- ZrSi3O8 (C222): PBE crystal density 4.110 g/cm^3, average nearest-neighbour interatomic distance 1.818 Å, unit-cell edge length a 5.156 Å, cell length b 9.163 Å, c lattice constant 5.191 Å, ⟨d⟩ from the Si site to its 6 NNs 1.830 Å
- 1T-HfSe2 (P-3m1), -1% uniaxial deformation along [11-20]: PBE+D3(BJ) unit-cell edge length a 3.712 Å, c lattice constant 6.076 Å, crystal density 7.753 g/cm^3, average nearest-neighbour interatomic distance 2.663 Å, shortest Hf–X distance (X in the first shell) 2.663 Å, largest Hf–ligand distance in the first coordination shell 2.671 Å [experiment: unstrained HfSe2 (P-3m1): density 7.46 g/cm³; unstrained HfSe2 (octahedral coordination, P-3m1): a = 3.748, c = 6.159 Å]
- MnGe3Se3Te (P4/mmm): MACE-MPA-0 (machine-learned potential) (remark: not the ground state) atomic volume 23.0 Å^3/atom
- InGaTe2 (P4/mmm): RPBE formation energy -0.24 eV atom⁻¹
- MnS2 (Pnnm), -0.75% uniaxial deformation along [100]: r²SCAN net magnetization 0.00 μB per atom
- CdZnS2 (R3m), -1.6% uniaxial strain along [0001]: r²SCAN atomic volume 22.3 Å^3/atom
- rhombohedral perovskite BiAlO3, -1% (0001) biaxial strain: PBEsol (remark: doubtful) reciprocal of the direction-averaged inverse hole effective mass 1.446 m_e
- SnCuO2 (P4/nmm): LDA formation energy -1.07 eV atom⁻¹